crystal; symmetry; case; theory; remark; result; observed
InBNP; P3m1; -; PBE+D3; -; lowest ω_opt(Γ) (< 0 if imaginary) 130.8 cm-1; -
Si5CGe4; Imm2; +1% biaxial strain parallel to (001); GGA-PBEsol; without LO-TO splitting; highest Γ-point phonon frequency 720 cm-1; -
Ag3Bi; Pm-3m; -; GGA-PBE; -; atomic volume 21.0 Å³/atom; -
V3WSi8; Immm; -; GGA-PBE; -; N(E) within ~0.4 eV of EF 0.377 states/eV per atom; -
Sc2O3; C2/m; -; GGA-PBE; -; calculated smallest valence-to-conduction band gap at the same k-point 4.395 eV; Sc2O3 (cubic, Ia-3): band gap = 6.0 eV
Ga2AsN; Cm; -; PBE0@PBE; -; calculated Eg 1.83 eV; -
W2MoO9; Cmmm; +1% biaxial strain parallel to (010); GGA-PBE; -; "longest W bond length in the first coordination shell 1.932 Å; lattice strain perpendicular to the (010) planes -0.313 %"; -
ordered YGa0.75Al0.25N2; P-4; -; GGA-PBE; -; calculated smallest valence-to-conduction band gap at the same k-point 1.957 eV; -
Mg3CO; Cmme; at 4 gigapascals; GGA-PBE; -; N(E) within ~0.2 eV of EF 0.082 states/eV per atom; -
SiSn; Cm; +1% biaxial strain in the (001) plane; DFT-LDA; -; calculated Eg 0.00 eV; -
Mo3Si3C5; Cm; -; PET-OMat-S (machine-learned potential); -; atomic volume 10.5 Å³/atom; -
Ba2SbTaS6; R-3; -; GGA-PBE; -; "mass density 4.937 g/cm3; ⟨dNN⟩ 2.618 Å; a-axis length 7.280 Å; unit cell dimension c 16.92 Å; average of the 6 shortest interatomic distances from the Sb site 2.706 Å"; -